Relaxed structures from a DFT study of Si on C's site at the 30° Shockley partial in C (Fd-3m)

They can include metastable forms and reference structures, such as a clean host or a free molecule. Learned potentials proposed many of the starting structures, and made any amorphous part.

The defect in the perfect supercell (C575Si, charge +2), relaxed in r2SCAN:
576
Lattice="13.0796 -12.3316 0 13.0796 12.3316 0 0 0 10.0687" pbc="T T T"
C 13.08 -10.788 0
C 14.532 -10.279 0.001
C 10.173 -8.73 0
C 14.53 -8.736 0
C 11.625 -8.221 0.001
C 15.981 -8.227 0.001
C 7.267 -6.677 -0.001
C 11.624 -6.678 -0.001
C 15.978 -6.683 0.001
C 8.719 -6.166 0.001
C 13.076 -6.168 0.001
C 17.426 -6.175 0.005
C 8.719 -4.623 -0.001
C 13.075 -4.624 0
C 17.406 -4.624 0.016
C 5.814 -4.112 0
C 10.171 -4.112 0.001
C 14.525 -4.113 0.002
C 18.843 -4.12 0.015
C 5.814 -2.569 -0.001
C 10.172 -2.569 -0.001
C 14.529 -2.568 0
C 18.882 -2.562 0
C 23.26 -2.562 0.006
C 2.908 -2.057 0.001
C 7.266 -2.058 0
C 11.624 -2.058 0.001
C 15.981 -2.056 0.001
C 20.336 -2.011 0.015
C 2.908 -0.514 -0.001
C 7.267 -0.515 -0.001
C 11.626 -0.515 -0.001
C 15.984 -0.512 0
C 20.336 -0.482 0.015
C 24.71 -0.508 0
C 0.002 0 0.001
C 4.36 -0.004 0.001
C 8.72 -0.004 0.001
C 13.079 -0.003 0.001
C 17.436 0.002 0.001
C 21.801 0.012 0.004
C 4.359 1.539 0
C 8.721 1.539 -0.001
C 13.081 1.54 -0.001
C 17.438 1.546 0
C 21.8 1.552 0.001
C 5.812 2.049 0.001
C 10.175 2.048 0.001
C 14.533 2.053 0.001
C 18.89 2.06 0.002
C 23.254 2.06 0.001
C 5.81 3.59 0
C 10.177 3.589 0.001
C 14.535 3.596 -0.001
C 18.892 3.602 -0.001
C 7.265 4.102 0.003
C 11.63 4.104 0.001
C 15.987 4.109 0.001
C 20.345 4.112 0.001
C 7.263 5.643 0.006
C 11.634 5.647 0.001
C 15.989 5.653 -0.001
C 8.74 6.129 0.033
C 13.085 6.162 0.001
C 17.441 6.165 0
C 13.089 7.706 0.001
C 17.442 7.709 -0.001
C 10.213 8.211 0.033
C 14.538 8.219 0.001
C 14.536 9.763 -0.001
C 11.631 10.277 0.002
C 8.808 7.646 0.144
C 12.353 -10.277 1.26
C 12.352 -8.733 1.258
C 16.71 -8.737 1.258
C 9.445 -8.22 1.259
C 13.803 -8.223 1.26
C 9.445 -6.677 1.258
C 13.802 -6.68 1.259
C 18.161 -6.684 1.26
C 6.54 -6.166 1.259
C 10.897 -6.167 1.259
C 15.252 -6.169 1.261
C 6.541 -4.623 1.258
C 10.897 -4.623 1.258
C 15.247 -4.624 1.263
C 19.614 -4.63 1.264
C 7.992 -4.112 1.259
C 12.349 -4.113 1.26
C 16.692 -4.114 1.267
C 21.083 -4.12 1.302
C 3.636 -2.569 1.258
C 7.993 -2.569 1.258
C 12.351 -2.569 1.258
C 16.705 -2.568 1.26
C 21.076 -2.561 1.264
C 5.087 -2.058 1.259
C 9.445 -2.058 1.259
C 13.803 -2.057 1.26
C 18.16 -2.054 1.261
C 22.529 -2.052 1.262
C 0.73 -0.512 1.258
C 5.087 -0.515 1.258
C 9.447 -0.515 1.258
C 13.805 -0.514 1.258
C 18.162 -0.507 1.26
C 22.528 -0.507 1.26
C 2.181 -0.002 1.259
C 6.54 -0.004 1.259
C 10.9 -0.005 1.259
C 15.257 -0.001 1.259
C 19.613 0.016 1.266
C 23.981 0.002 1.26
C 2.18 1.541 1.258
C 6.54 1.538 1.258
C 10.902 1.537 1.258
C 15.259 1.542 1.258
C 23.98 1.546 1.258
C 19.616 1.554 1.262
C 7.993 2.048 1.26
C 3.632 2.051 1.26
C 12.354 2.05 1.259
C 16.712 2.055 1.259
C 21.071 2.06 1.261
C 7.995 3.59 1.261
C 12.357 3.593 1.258
C 16.713 3.599 1.258
C 21.072 3.602 1.258
C 5.083 4.104 1.26
C 9.454 4.091 1.269
C 13.809 4.107 1.259
C 18.165 4.112 1.259
C 9.459 5.621 1.273
C 13.812 5.651 1.258
C 18.167 5.655 1.258
C 6.536 6.158 1.263
C 10.911 6.155 1.265
C 15.263 6.164 1.259
C 10.934 7.707 1.273
C 15.265 7.708 1.258
C 12.372 8.218 1.269
C 16.716 8.22 1.259
C 12.361 9.764 1.26
C 13.81 10.276 1.26
C 13.08 -10.789 2.517
C 14.532 -10.278 2.518
C 10.172 -8.732 2.517
C 14.531 -8.735 2.517
C 11.624 -8.222 2.518
C 15.984 -8.225 2.518
C 7.266 -6.677 2.516
C 11.624 -6.679 2.517
C 15.982 -6.681 2.517
C 8.718 -6.166 2.518
C 13.075 -6.168 2.518
C 17.435 -6.17 2.519
C 8.719 -4.623 2.516
C 13.074 -4.624 2.518
C 17.432 -4.625 2.518
C 5.814 -4.112 2.517
C 10.171 -4.112 2.518
C 14.524 -4.113 2.52
C 18.888 -4.114 2.519
C 5.815 -2.569 2.516
C 10.172 -2.569 2.516
C 14.529 -2.569 2.517
C 18.891 -2.568 2.516
C 23.258 -2.567 2.519
C 2.909 -2.057 2.518
C 7.266 -2.058 2.518
C 11.624 -2.058 2.518
C 15.981 -2.056 2.519
C 20.345 -2.052 2.519
C 2.909 -0.514 2.517
C 7.267 -0.515 2.517
C 11.627 -0.516 2.516
C 15.984 -0.512 2.517
C 20.345 -0.506 2.518
C 24.709 -0.511 2.517
C 0.002 -0.001 2.518
C 4.361 -0.003 2.518
C 8.72 -0.005 2.518
C 13.079 -0.003 2.518
C 17.436 0.001 2.519
C 21.799 0.003 2.519
C 4.36 1.54 2.517
C 8.721 1.537 2.517
C 13.081 1.54 2.516
C 17.438 1.545 2.517
C 21.799 1.546 2.517
C 10.176 2.045 2.52
C 5.813 2.05 2.518
C 14.533 2.053 2.518
C 18.89 2.061 2.519
C 23.252 2.056 2.518
C 5.812 3.594 2.517
C 10.179 3.584 2.52
C 14.536 3.596 2.516
C 18.892 3.602 2.517
C 7.266 4.103 2.519
C 11.631 4.102 2.52
C 15.987 4.109 2.518
C 20.345 4.112 2.518
C 7.267 5.647 2.519
C 11.635 5.647 2.519
C 15.99 5.653 2.516
C 8.723 6.154 2.524
C 13.087 6.161 2.52
C 17.441 6.165 2.518
C 8.722 7.707 2.54
C 13.095 7.707 2.52
C 17.443 7.709 2.516
C 10.183 8.219 2.524
C 14.542 8.219 2.52
C 14.538 9.763 2.517
C 11.631 10.276 2.519
C 12.352 -10.277 3.776
C 12.352 -8.734 3.775
C 16.712 -8.736 3.775
C 9.445 -8.221 3.776
C 13.804 -8.223 3.776
C 9.445 -6.678 3.775
C 13.803 -6.68 3.775
C 18.163 -6.682 3.775
C 6.54 -6.166 3.776
C 10.897 -6.167 3.776
C 15.255 -6.169 3.776
C 6.541 -4.623 3.775
C 10.897 -4.624 3.775
C 15.253 -4.625 3.775
C 19.617 -4.626 3.775
C 7.992 -4.112 3.776
C 12.347 -4.113 3.776
C 16.707 -4.113 3.776
C 21.075 -4.115 3.776
C 3.637 -2.568 3.775
C 7.993 -2.569 3.775
C 12.35 -2.569 3.775
C 16.71 -2.568 3.775
C 21.074 -2.566 3.775
C 5.088 -2.057 3.776
C 9.445 -2.059 3.776
C 13.802 -2.057 3.776
C 18.163 -2.056 3.776
C 22.528 -2.054 3.776
C 0.729 -0.513 3.775
C 5.088 -0.514 3.775
C 9.447 -0.516 3.775
C 13.805 -0.514 3.775
C 18.164 -0.511 3.775
C 22.527 -0.51 3.775
C 2.181 -0.002 3.776
C 6.54 -0.004 3.776
C 10.9 -0.007 3.776
C 15.257 -0.001 3.776
C 19.617 0.003 3.776
C 23.98 0 3.776
C 2.18 1.542 3.775
C 6.54 1.539 3.775
C 10.903 1.534 3.775
C 15.259 1.542 3.775
C 19.618 1.548 3.775
C 23.98 1.544 3.775
C 7.994 2.049 3.776
C 12.355 2.049 3.776
C 3.633 2.052 3.776
C 16.711 2.056 3.776
C 21.071 2.058 3.776
C 7.995 3.591 3.775
C 12.358 3.592 3.775
C 16.713 3.599 3.775
C 21.072 3.601 3.775
C 5.085 4.106 3.776
C 9.45 4.099 3.777
C 13.81 4.106 3.776
C 18.165 4.113 3.776
C 9.451 5.644 3.775
C 13.813 5.65 3.775
C 18.167 5.655 3.775
C 6.538 6.16 3.776
C 10.905 6.16 3.776
C 15.264 6.164 3.776
C 10.91 7.707 3.775
C 15.268 7.708 3.775
C 12.363 8.219 3.776
C 16.718 8.22 3.776
C 12.359 9.764 3.775
C 13.81 10.275 3.776
C 13.08 -10.789 5.033
C 14.532 -10.278 5.035
C 10.172 -8.732 5.033
C 14.531 -8.735 5.033
C 11.624 -8.222 5.035
C 15.984 -8.225 5.034
C 7.266 -6.676 5.033
C 11.624 -6.679 5.033
C 15.982 -6.681 5.033
C 8.718 -6.166 5.035
C 13.075 -6.168 5.034
C 17.435 -6.17 5.034
C 8.719 -4.623 5.034
C 13.074 -4.624 5.032
C 17.432 -4.625 5.032
C 5.814 -4.112 5.035
C 10.171 -4.112 5.035
C 14.524 -4.113 5.033
C 18.888 -4.114 5.033
C 5.815 -2.569 5.034
C 10.172 -2.569 5.034
C 14.529 -2.569 5.033
C 18.891 -2.568 5.034
C 23.258 -2.567 5.031
C 2.909 -2.057 5.035
C 7.266 -2.058 5.035
C 11.624 -2.059 5.035
C 15.981 -2.056 5.034
C 20.345 -2.052 5.033
C 2.909 -0.513 5.033
C 7.267 -0.515 5.034
C 11.627 -0.516 5.034
C 15.984 -0.512 5.033
C 20.345 -0.506 5.031
C 24.708 -0.511 5.033
C 0.002 -0.001 5.034
C 4.361 -0.003 5.035
C 8.72 -0.005 5.035
C 13.079 -0.003 5.035
C 17.436 0.001 5.034
C 21.799 0.003 5.034
C 4.36 1.54 5.033
C 8.721 1.537 5.033
C 13.081 1.54 5.034
C 17.438 1.545 5.033
C 21.799 1.547 5.033
C 10.176 2.045 5.033
C 5.813 2.05 5.035
C 14.533 2.053 5.035
C 18.89 2.061 5.033
C 23.252 2.057 5.034
C 5.812 3.594 5.033
C 10.179 3.585 5.03
C 14.536 3.596 5.034
C 18.892 3.602 5.032
C 7.266 4.103 5.034
C 11.631 4.102 5.033
C 15.987 4.109 5.035
C 20.345 4.113 5.034
C 7.267 5.647 5.031
C 11.635 5.647 5.031
C 15.99 5.653 5.034
C 8.723 6.155 5.029
C 13.087 6.161 5.033
C 17.441 6.165 5.035
C 8.722 7.707 5.009
C 13.094 7.707 5.029
C 17.443 7.709 5.034
C 10.183 8.219 5.028
C 14.542 8.219 5.033
C 14.538 9.763 5.033
C 11.631 10.276 5.034
C 12.353 -10.276 6.293
C 12.352 -8.733 6.292
C 16.71 -8.737 6.292
C 9.445 -8.22 6.293
C 13.803 -8.223 6.293
C 9.445 -6.677 6.292
C 13.802 -6.68 6.291
C 18.161 -6.684 6.29
C 6.54 -6.166 6.293
C 10.897 -6.167 6.293
C 15.252 -6.169 6.292
C 6.541 -4.623 6.292
C 10.897 -4.623 6.292
C 15.247 -4.624 6.287
C 19.614 -4.63 6.286
C 7.992 -4.112 6.293
C 12.349 -4.113 6.293
C 16.692 -4.114 6.286
C 21.083 -4.12 6.251
C 3.636 -2.568 6.292
C 7.993 -2.569 6.292
C 12.351 -2.569 6.292
C 16.705 -2.567 6.29
C 21.076 -2.561 6.286
C 5.087 -2.058 6.293
C 9.445 -2.058 6.294
C 13.803 -2.057 6.293
C 18.16 -2.053 6.292
C 22.529 -2.052 6.29
C 0.73 -0.512 6.291
C 5.087 -0.514 6.292
C 9.447 -0.515 6.292
C 13.805 -0.514 6.292
C 18.162 -0.507 6.29
C 22.528 -0.507 6.29
C 2.181 -0.002 6.293
C 6.54 -0.004 6.293
C 10.9 -0.005 6.294
C 15.257 -0.001 6.293
C 19.613 0.017 6.286
C 23.981 0.002 6.292
C 2.18 1.541 6.292
C 6.54 1.538 6.292
C 10.902 1.537 6.292
C 15.259 1.542 6.292
C 23.98 1.546 6.291
C 19.616 1.554 6.287
C 7.993 2.048 6.293
C 3.632 2.051 6.293
C 12.354 2.05 6.293
C 16.712 2.055 6.293
C 21.071 2.061 6.291
C 7.995 3.59 6.29
C 12.357 3.593 6.292
C 16.714 3.599 6.292
C 21.072 3.602 6.291
C 5.084 4.104 6.292
C 9.454 4.091 6.285
C 13.809 4.107 6.293
C 18.165 4.112 6.293
C 9.459 5.623 6.277
C 13.811 5.651 6.292
C 18.167 5.655 6.292
C 6.536 6.158 6.29
C 10.911 6.156 6.288
C 15.263 6.164 6.293
C 10.934 7.707 6.276
C 15.265 7.708 6.292
C 12.372 8.218 6.284
C 16.716 8.22 6.293
C 12.361 9.764 6.289
C 13.81 10.276 6.292
C 8.808 7.647 7.405
C 15.978 -6.683 7.549
C 17.427 -6.175 7.548
C 17.406 -4.624 7.534
C 18.843 -4.12 7.537
C 18.882 -2.561 7.55
C 23.26 -2.562 7.544
C 20.336 -2.009 7.538
C 20.336 -0.481 7.534
C 24.71 -0.508 7.55
C 21.801 0.013 7.548
C 21.8 1.552 7.548
C 10.177 3.59 7.549
C 7.263 5.643 7.545
C 11.633 5.647 7.549
C 8.739 6.13 7.522
C 13.089 7.706 7.549
C 10.212 8.211 7.52
C 11.632 10.277 7.55
C 13.08 -10.788 7.55
C 14.532 -10.279 7.551
C 10.173 -8.73 7.55
C 14.53 -8.736 7.55
C 11.625 -8.22 7.552
C 15.981 -8.227 7.551
C 7.267 -6.677 7.551
C 11.625 -6.678 7.55
C 8.719 -6.166 7.552
C 13.076 -6.167 7.552
C 8.719 -4.623 7.551
C 13.075 -4.624 7.55
C 5.814 -4.112 7.552
C 10.171 -4.112 7.552
C 14.525 -4.113 7.551
C 5.814 -2.569 7.551
C 10.172 -2.569 7.551
C 14.529 -2.569 7.55
C 2.908 -2.057 7.552
C 7.266 -2.058 7.552
C 11.625 -2.058 7.552
C 15.981 -2.056 7.551
C 2.908 -0.514 7.551
C 7.267 -0.515 7.551
C 11.626 -0.515 7.551
C 15.984 -0.512 7.55
C 0.002 0 7.551
C 4.36 -0.004 7.552
C 8.72 -0.004 7.552
C 13.079 -0.003 7.552
C 17.436 0.002 7.551
C 4.359 1.539 7.551
C 8.721 1.539 7.551
C 13.081 1.54 7.551
C 17.438 1.546 7.55
C 5.812 2.049 7.551
C 10.175 2.048 7.552
C 14.533 2.053 7.552
C 18.89 2.06 7.551
C 23.254 2.06 7.551
C 5.81 3.591 7.55
C 14.535 3.596 7.551
C 18.892 3.602 7.55
C 7.265 4.102 7.55
C 11.63 4.104 7.552
C 15.987 4.109 7.552
C 20.345 4.112 7.552
C 15.989 5.653 7.551
C 13.085 6.162 7.551
C 17.441 6.165 7.552
C 17.442 7.709 7.551
C 14.538 8.219 7.552
C 14.536 9.763 7.551
C 12.355 -10.273 8.81
C 12.353 -8.731 8.809
C 16.705 -8.744 8.809
C 9.445 -8.22 8.81
C 13.804 -8.222 8.81
C 9.446 -6.677 8.809
C 13.803 -6.679 8.809
C 18.144 -6.708 8.809
C 6.54 -6.166 8.81
C 10.898 -6.167 8.81
C 15.253 -6.169 8.811
C 19.446 -4.684 8.809
C 6.541 -4.623 8.809
C 10.898 -4.623 8.809
C 15.249 -4.624 8.809
C 7.992 -4.112 8.811
C 12.349 -4.113 8.811
C 16.696 -4.112 8.811
Si 21.072 -4.112 8.811
C 3.635 -2.568 8.809
C 7.993 -2.569 8.809
C 12.351 -2.569 8.809
C 16.705 -2.567 8.809
C 21.073 -2.385 8.808
C 5.087 -2.058 8.811
C 9.445 -2.058 8.811
C 13.803 -2.057 8.811
C 18.158 -2.053 8.811
C 22.544 -2.01 8.811
C 0.728 -0.513 8.809
C 5.087 -0.514 8.809
C 9.447 -0.515 8.809
C 13.805 -0.514 8.809
C 18.162 -0.507 8.809
C 22.546 -0.482 8.809
C 2.18 -0.003 8.81
C 6.54 -0.004 8.811
C 10.9 -0.005 8.811
C 15.258 -0.001 8.811
C 19.613 0.012 8.81
C 23.989 0.015 8.81
C 2.178 1.539 8.809
C 6.54 1.539 8.809
C 10.902 1.538 8.809
C 15.259 1.542 8.809
C 19.616 1.552 8.809
C 23.985 1.553 8.809
C 3.629 2.048 8.811
C 7.993 2.05 8.811
C 12.354 2.051 8.811
C 16.712 2.056 8.811
C 21.072 2.059 8.81
C 7.994 3.594 8.81
C 12.356 3.594 8.809
C 16.713 3.599 8.809
C 21.072 3.602 8.809
C 5.073 4.092 8.811
C 9.45 4.102 8.811
C 13.808 4.107 8.811
C 18.165 4.112 8.81
C 9.456 5.643 8.81
C 13.811 5.651 8.809
C 18.167 5.655 8.809
C 6.501 6.13 8.811
C 10.907 6.158 8.811
C 15.262 6.164 8.811
C 10.912 7.701 8.809
C 15.264 7.708 8.809
C 12.36 8.217 8.81
C 16.715 8.22 8.81
C 12.356 9.763 8.809
C 13.808 10.274 8.81
